{"formula": "TiAgB", "sg": "R3m", "xc": "r2SCAN meta-GGA", "electron occupation of the 3d subshell per titanium atom": 2.9, "mean energy of the filled titanium 3d states measured from the Fermi level [eV]": -2.04, "electron occupation of the 4d subshell per silver atom": 9.8, "mean energy of the filled silver 4d states measured from the Fermi level [eV]": -4.79, "electron occupation of the 2p subshell per boron atom": 2.6, "mean energy of the filled boron 2p states measured from the Fermi level [eV]": -5.00}
{"formula": "MgTi2Ni3", "sg": "P4/mmm", "xc": "r2SCAN meta-GGA", "absolute value of the nuclear quadrupole coupling constant of titanium [MHz]": 5.31, "frequency of the uppermost Ti NQR line [MHz]": 1.14}
{"formula": "Ca₅Cr₃O₁₃", "sg": "P1", "xc": "HSE06 hybrid DFT", "calculated electronic band gap [eV]": 1.26}
{"formula": "Ce₂Pt₂Pb", "sg": "P4/mbm", "xc": "r2SCAN meta-GGA", "atomic volume [A^3/atom]": 24.1}
{"formula": "Cu8SeS5", "sg": "F-43m", "xc": "r2SCAN meta-GGA", "unscreened Drude plasma frequency ħω_p [eV]": 2.21, "energy of the lowest plasmon mode [eV]": 1.77, "transparency bandwidth above the plasmon resonance [eV]": 0.25, "opaque-surface solar absorptance α_sol [%]": 53, "T_lum (film thickness 10 nm) [%]": 78, "average imaginary part of the interband relative permittivity (800–2500 nm)": 27}
{"formula": "Sc₂RhIrAl₄", "sg": "Amm2", "xc": "r2SCAN meta-GGA", "electric field gradient Vzz at Rh [×10²¹ V/m²]": -3.39, "EFG asymmetry parameter η at the Rh site": 0.88}
{"formula": "Nb₃Se₃S", "sg": "P6₃/m", "xc": "r2SCAN meta-GGA", "Nb 4d partial density of states at the Fermi level per eV per Nb atom": 0.80, "Se 4p partial density of states at the Fermi level per eV per Se atom": 0.15, "S 3p partial density of states at the Fermi level per eV per S atom": 0.20}
{"formula": "Sr₃Au₄Ga₄", "sg": "Immm", "xc": "r2SCAN meta-GGA", "compression modulus [GPa]": 63}
{"formula": "Cs2PbF5", "sg": "Immm", "xc": "r2SCAN meta-GGA", "real dielectric function ε1(633 nm)": 2.0, "imaginary permittivity ε″ at 633 nm": 0.03}
{"formula": "La4GeAsSe2", "sg": "P2/m", "xc": "r2SCAN+rVV10", "compression modulus [GPa]": 69}
{"formula": "Y₃Mg₃RhZn₂", "sg": "P-62m", "xc": "r2SCAN meta-GGA", "interband contribution to ε2 at 0.5 eV": 53, "interband contribution to ε2 at 0.75 eV": 50, "interband contribution to ε2 at 1 eV": 41, "interband contribution to ε2 at 1.25 eV": 18, "interband contribution to ε2 at 1.5 eV": 14, "interband contribution to ε2 at 2 eV": 14}
{"formula": "Na2CuFeO4", "sg": "P2/m", "xc": "r2SCAN+U shifted to the HSE06 gap", "refractive index at 589 nm approximately along c*": 2.20, "refractive index n along [010] at λ = 589 nm": 2.64, "n(589 nm) at 3° from the a axis": 2.76}
{"formula": "CaYSn₂", "sg": "Amm2", "xc": "r2SCAN meta-GGA", "atomic volume [A^3/atom]": 28.6}
{"formula": "Sc2NiIr3", "sg": "R-3m", "xc": "r2SCAN meta-GGA", "real dielectric function ε1(633 nm)": -7.9, "imaginary permittivity ε″ at 633 nm": 35}
{"formula": "La₄Pt₅Au₂", "sg": "P2/m", "xc": "r2SCAN meta-GGA", "shear modulus μ [GPa]": 25.2, "Young's modulus [GPa]": 69.4, "Poisson's ratio (μ)": 0.38, "theoretical density [g/cm³]": 12.4, "B [GPa]": 89.0, "Ranganathan–Ostoja-Starzewski anisotropy index": 0.85}
{"formula": "Ti7VN8", "sg": "Fm-3m", "xc": "r2SCAN meta-GGA", "interband contribution to ε2 at 0.5 eV": 84, "interband contribution to ε2 at 0.75 eV": 49, "interband contribution to ε2 at 1 eV": 38, "interband contribution to ε2 at 1.25 eV": 16, "interband contribution to ε2 at 1.5 eV": 11, "interband contribution to ε2 at 2 eV": 5.6}
{"formula": "CsHgAuSe₂", "sg": "Cmme", "xc": "r2SCAN+rVV10", "electron band mass [mₑ]": 0.34}
{"formula": "Cs3K3CdCl8", "sg": "R-3m", "xc": "r2SCAN+rVV10 shifted to the HSE06 gap", "RI (long-wavelength limit)": 1.57, "electronic part of the relative permittivity (εel)": 2.48, "optical constant n at 589 nm": 1.59, "Δn (long-wavelength limit)": 0.008, "optical anisotropy Δn (589 nm)": 0.009, "Abbe's number": 45}
{"formula": "Mg2NiRh2PdZn2", "sg": "P-4m2", "xc": "r2SCAN meta-GGA", "hyperbolic spectral bandwidth Δ(ħω) [eV]": 0.00, "average imaginary part of the interband relative permittivity (800–2500 nm)": 24}
{"formula": "Ti₂O₃F", "sg": "Pnnm", "xc": "r2SCAN+U", "electron band mass [mₑ]": 1.40}
{"formula": "Ni2TeSe", "sg": "Cm", "xc": "r2SCAN meta-GGA", "electron occupation of the 4p subshell per selenium atom": 4.6, "mean energy of the filled selenium 4p states measured from the Fermi level [eV]": -4.08}
{"formula": "Ag4Au2In3", "sg": "P-1", "xc": "r2SCAN meta-GGA", "hyperbolic spectral bandwidth Δ(ħω) [eV]": 0.00, "average imaginary part of the interband relative permittivity (800–2500 nm)": 43}
{"formula": "MgRh₃", "sg": "Imm2", "xc": "r2SCAN meta-GGA", "ρλ along the worst axis [×10⁻¹⁶ Ω m²]": 18.2}
{"formula": "Sr8Fe8O23", "sg": "I4/mmm", "xc": "r2SCAN+U", "volume scaling exponent of the magnetic moment": 0.21, "B [GPa]": 156}
{"formula": "C₁₀H₁₂N₆O", "sg": "C2/c", "xc": "r2SCAN+rVV10", "electron occupation of the 2p subshell per carbon atom": 2.7, "occupied C 2p band centre relative to the VBM [eV]": -5.21, "electron occupation of the 1s subshell per hydrogen atom": 0.6, "occupied H 1s band centre relative to the VBM [eV]": -5.27, "electron occupation of the 2p subshell per oxygen atom": 4.4, "occupied O 2p band centre relative to the VBM [eV]": -3.38}
{"formula": "Ca₂CrTaO₆", "sg": "P2₁/m", "xc": "r2SCAN+U shifted to the HSE06 gap", "threshold energy for direct absorption of 1 per micrometer [eV]": 4.28, "calculated absorption edge offset above Eg [eV]": 0.28, "threshold energy for direct absorption of 10 per micrometer [eV]": 4.51, "α_dir(589 nm) [per μm]": 0.00, "limiting efficiency of a 0.5-micrometre-thick solar cell based on the direct absorption spectrum [%]": 0.0}
{"formula": "LuNiF₆", "sg": "C2/m", "xc": "r2SCAN+U", "b-axis hole mass mh,b [mₑ]": 0.87, "c-axis hole mass mh,c [mₑ]": 1.1}
{"formula": "Hf₃VRh₂", "sg": "P4/mmm", "xc": "r2SCAN meta-GGA", "electric field gradient Vzz at V [×10²¹ V/m²]": 3.84, "EFG asymmetry parameter η at the V site": 0.03, "absolute value of the nuclear quadrupole coupling constant of vanadium [MHz]": 4.83, "frequency of the uppermost V NQR line [MHz]": 1.03, "electric field gradient Vzz at Rh [×10²¹ V/m²]": -5.67, "EFG asymmetry parameter η at the Rh site": 0.16}
{"formula": "Ca₃Ni₂P₃", "sg": "Cmcm", "xc": "r2SCAN meta-GGA", "ρλ along the worst axis [×10⁻¹⁶ Ω m²]": 45.3}
{"formula": "AgVS₂", "sg": "C2/m", "xc": "r2SCAN meta-GGA", "net magnetization [μB/atom]": 0.00}
{"formula": "C₈H₁₂Ag₂N₄O₆S", "sg": "C2/c", "xc": "r2SCAN+rVV10", "elastic stiffness C44 [GPa]": 4.7, "elastic stiffness C55 [GPa]": 8.4, "elastic stiffness C66 [GPa]": 33.5, "elastic stiffness C15 [GPa]": -3.7, "elastic stiffness C25 [GPa]": -1.4, "elastic stiffness C35 [GPa]": -5.6}
{"formula": "VH₂P₃O₁₀", "sg": "P2₁/c", "xc": "r2SCAN+U", "shortest H–O bond length [Å]": 0.98, "shortest P–O bond length [Å]": 1.49, "shortest V–O bond length [Å]": 1.95}